Calculated properties

formula  space group  system  theory  calculated E_g bowing factor [eV]
Bi2Te1.867Se1.133  R-3m  random alloy  DFT-HSE06  0.36
Cd0.375Zn0.625GeAs2  I-42d  random alloy  DFT-HSE06  0.19